Within HSE06, a substitutional lanthanum impurity at the zirconium site in HZO (Pc) (net spin moment: 2 μB for charge +1, 1 μB for charge 0) (remark: the same atoms are lower as another defect; the host also self-traps holes; such energies were too low in their lab check) is found to have a vertical photoionization energy (hole release from charge +1) of 1.95 eV.